Simulation summary

We ran r²SCAN on rhombohedral IrRh2Ni2Al5 (11-20) in R3m, no. 160 (8.3 Å slab) and found that its density of states within about 0.2 eV of the Fermi level is 0.423 states/eV per atom. When a (111) surface slab of ordered W0.5Mo0.5 (thickness ≈ 7 Å, Nb substituted for the outermost W) is calculated with r²SCAN, the density of states within about 0.2 eV of the Fermi level is 0.656 states/eV per atom. We ran r2SCAN+D3(BJ) on a sheet of PdNb2S6 in C2/m (1 layer) and found that its density of states within about 0.2 eV of the Fermi level is 0.142 states/eV per atom. We ran HSE06 on a (100) film of BaCaZn (about 14 Å thick (on the ordered crystal's own axes), with Mg for the outermost Ca) and found that its density of states within about 0.2 eV of the Fermi level is 0.832 states/eV per atom. When trigonal YInSn (11-20) in P3m1, no. 156 (9.1 Å slab) is calculated with PBEsol (remark: doubtful), the density of states within about 0.2 eV of the Fermi level is 0.281 states/eV per atom. We ran r2SCAN+rVV10 on tetragonal HfTe4 in P4/mcc, no. 124 and found that its density of states within about 0.2 eV of the Fermi level is 0.191 states/eV per atom. When a (100) film of LaPdAuGe2 (about 9 Å thick (on the ordered crystal's own axes), with Cd for the outermost Au) is calculated with PBEsol (remark: doubtful), the density of states within about 0.2 eV of the Fermi level is 0.518 states/eV per atom. We ran WC on a (001) film of YAuSi (about 12 Å thick (on the ordered crystal's own axes), with La for the outermost Y) and found that its density of states within about 0.2 eV of the Fermi level is 0.569 states/eV per atom. We ran rVV10 on a 2D sheet of trigonal zirconium(I) chloride in P-3m1, no. 164 (layer count 3) and found that its density of states within about 0.2 eV of the Fermi level is 0.569 states/eV per atom. We ran HISS on monoclinic Pd5Ge (110) in C2/m, no. 12 (4.4 Å slab) and found that its density of states within about 0.2 eV of the Fermi level is 0.381 states/eV per atom. We ran PBEsol on tetragonal Fe2Al (110) in I4_1/amd, no. 141 (6.3 Å slab) and found that its density of states within about 0.2 eV of the Fermi level is 0.882 states/eV per atom, its spin polarisation near the Fermi level is -49.34 % and its largest spin moment on one atom is 2.545 μB. We ran HSE06 on cubic Y2CoZn (110) in Fm-3m, no. 225 (9.6 Å slab) and found that its density of states within about 0.2 eV of the Fermi level is 0.736 states/eV per atom.